| crystal | symmetry | case | functional | Seebeck coefficient at 600 K (doping 1e+18 per cm³) [μV/K] | Seebeck coefficient at 600 K (doping 1e+19 per cm³) [μV/K] | Seebeck coefficient at 600 K (doping 1e+20 per cm³) [μV/K] | Seebeck coefficient at 600 K (doping 1e+21 per cm³) [μV/K] |
|---|---|---|---|---|---|---|---|
| LiSrBi | Pnma | conduction electrons | HSE06 with spin–orbit coupling | -507 | -388 | -208 | -75 |